We ran r2SCAN+U+rVV10 on KMgMoCl6 (P-31c) and found that its effective density of valence states at 300 K is 7.3e+20 per cm³, its distance to the next valence band of its spin is 0.00 eV and its distance to the valence top of the other spin is 0.99 eV.